[r2SCAN+rVV10] α-cristobalite SiO2(101) with 4.9 F per nm², ligand transfer F* + AlCl2(CH3) → Cl* + AlFCl(CH3), which hands Cl to a top Si atom (originally bonded to 3 O and 1 F), 1.63 nm² cell (remark: not checked against measurements): adsorption energy before reaction (negative if bound) = -0.68 eV, energy change of reaction, separated reactants to products after desorption = 0.30 eV, final-state energy before desorption, relative to the separated reactants = -0.05 eV, product desorption energy = 0.35 eV
[DFT (r2SCAN)] InGaZnO4 with an amorphous structure, O atom (bonded to 2 In, 1 Ga and 1 Zn; 2.93 Å from the defect) at an O vacancy holding two H (charge 0; as two H on metals; the missing O was bonded to 2 In and 1 Zn; nearest metals In at 2.0 Å, In at 2.4 Å, Zn at 3.2 Å, Ga at 3.3 Å and Ga at 3.6 Å) (remark: not checked against measurements; a learned potential made the glass; with the core hole its sign may differ): initial-state ΔBE(O 1s) vs. the O mean in the defect-free film = 0.40 eV, change in the atom's initial-state O 1s binding energy on introducing the defect = 0.24 eV